Calculated properties

hexagonal Mn2ZnC in P6_3/mmc, neutral V_Zn defect, 32-atom cell; r²SCAN+rVV10; density of states N(E) averaged over approximately EF ± 0.4 eV 0.436 states/eV per atom; DOS spin polarization near EF -44.35 %; total magnetization of the cell 40.11 Bohr magnetons; largest single-site spin moment (m_max) 2.718 Bohr magnetons
hexagonal YZnGe in P6_3/mmc, Ga_Zn defect, 1 in 12; r²SCAN; density of states N(E) averaged over approximately EF ± 0.4 eV 0.245 states/eV per atom
filled skutterudite LaRu4As12, Ir_Ru defect, 1 in 8; r²SCAN+SOC; density of states N(E) averaged over approximately EF ± 0.4 eV 0.367 states/eV per atom
ZrPt4Hg3Au in Fmm2; WC; density of states N(E) averaged over approximately EF ± 0.4 eV 0.545 states/eV per atom
tetragonal La2NiAl4Ge2 in I4/mmm, Y_La defect, 1 in 8; r²SCAN; density of states N(E) averaged over approximately EF ± 0.4 eV 0.403 states/eV per atom
tetragonal CaRh2GaSi in P4/nmm; HSE06; density of states N(E) averaged over approximately EF ± 0.4 eV 0.283 states/eV per atom
Li3AgGa2Al3 in P-62m; BEEF-vdW; density of states N(E) averaged over approximately EF ± 0.4 eV 0.291 states/eV per atom
tetragonal BaTi4O6 in P4/mmm, neutral V_O defect (4-fold site), 33-atom cell; SOGGA11; density of states N(E) averaged over approximately EF ± 0.4 eV 0.542 states/eV per atom
trigonal InGaNAs in P3m1, Cd_In defect, 1 in 9; GGA-PBEsol; density of states N(E) averaged over approximately EF ± 0.4 eV 0.121 states/eV per atom
hexagonal Ta2Nb3CN4 in P-6m2, O_N defect (next to 3 Nb and 3 Ta), 1 in 16; r²SCAN; density of states N(E) averaged over approximately EF ± 0.4 eV 0.255 states/eV per atom
PtAu in P63/mmc, (10-10) surface, 7.3 Å film; MVS (remark: doubtful); density of states N(E) averaged over approximately EF ± 0.4 eV 0.735 states/eV per atom
orthorhombic Cu5In in Cmmm, Ni_Cu defect (site 1 of 3), 1 in 30; r²SCAN; density of states N(E) averaged over approximately EF ± 0.4 eV 0.312 states/eV per atom
trigonal TiTaW2 in P-3m1, neutral V_W defect (next to 4 Ti and 4 W), 36-atom cell; GGA-PBEsol; density of states N(E) averaged over approximately EF ± 0.4 eV 1.051 states/eV per atom
tetragonal Ir2CuZn5 in I4/mmm, Pd_Ir defect, 1 in 8; vdW-DF-C09; density of states N(E) averaged over approximately EF ± 0.4 eV 0.348 states/eV per atom
A15 V3Au in Pm-3n; AM05; density of states N(E) averaged over approximately EF ± 0.4 eV 1.421 states/eV per atom
tetragonal ThAsS in P4/nmm, neutral C_i defect, 24-atom cell; r²SCAN; density of states N(E) averaged over approximately EF ± 0.4 eV 0.262 states/eV per atom
rhombohedral SrCa2LaNi8 in R3m; r²SCAN; density of states N(E) averaged over approximately EF ± 0.4 eV 0.741 states/eV per atom; mixing energy relative to Ca3LaNi8 and Sr3LaNi8 in the R3m structure 3.983 meV/atom
Zr2PtPdCu2In2 in P-4m2; r²SCAN+SOC; density of states N(E) averaged over approximately EF ± 0.4 eV 0.391 states/eV per atom
SnGePb6 in P-42m; WC; density of states N(E) averaged over approximately EF ± 0.4 eV 0.293 states/eV per atom
tetragonal Pd6AgSb in P4/mmm, Li_Ag defect, 1 in 4; TM; density of states N(E) averaged over approximately EF ± 0.4 eV 0.784 states/eV per atom
Sr4SiGe3 in Pmm2; SG4; density of states N(E) averaged over approximately EF ± 0.4 eV 0.428 states/eV per atom
orthorhombic Sc2Pd5Al in Pbam, neutral N_i defect, 32-atom cell; GGA-PBEsol; density of states N(E) averaged over approximately EF ± 0.4 eV 0.408 states/eV per atom
orthorhombic Ca2Pd4Ge3Si in C222; GGA-PBEsol; density of states N(E) averaged over approximately EF ± 0.4 eV 0.459 states/eV per atom
tetragonal Sr8PtBi5 in I-4, neutral Pt_Bi defect (site 1 of 2), 28-atom cell; HSE06; density of states N(E) averaged over approximately EF ± 0.4 eV 0.425 states/eV per atom
Ca4Ag3PdZn2 in C2; optB88-vdW; density of states N(E) averaged over approximately EF ± 0.4 eV 0.529 states/eV per atom
trigonal Zr4SnSe5Te5 in P3m1, neutral V_Se defect (site 1 of 5), 45-atom cell; r²SCAN+D3(BJ); density of states N(E) averaged over approximately EF ± 0.4 eV 0.329 states/eV per atom
orthorhombic Ti3Ir2NiInAl2 in Amm2, neutral V_Ti defect (site 2 of 2), 27-atom cell; GGA-PBEsol; density of states N(E) averaged over approximately EF ± 0.4 eV 0.607 states/eV per atom
cubic ScPt7 in Fm-3m, neutral V_Sc defect, 32-atom cell; r²SCAN+D3(BJ); density of states N(E) averaged over approximately EF ± 0.4 eV 0.951 states/eV per atom
orthorhombic Ga5As3Te3 in Pmm2, Ge_Ga defect (next to 3 As and 1 Te), 1 in 15; GGA-PBEsol; density of states N(E) averaged over approximately EF ± 0.4 eV 0.148 states/eV per atom
tetragonal Ca2Pt3PdAl4 in P-4m2; GGA-PBEsol; density of states N(E) averaged over approximately EF ± 0.4 eV 0.506 states/eV per atom
D03 Fe3Ga; AM05; density of states N(E) averaged over approximately EF ± 0.4 eV 0.984 states/eV per atom; DOS spin polarization near EF -28.40 %; largest single-site spin moment (m_max) 2.378 Bohr magnetons [experiment: ordered moment 1.5 μB (for Fe, 298 K, site A)]
monoclinic CaAu8Al4 in C2/m; r²SCAN+D3(BJ)-ATM; density of states N(E) averaged over approximately EF ± 0.4 eV 0.296 states/eV per atom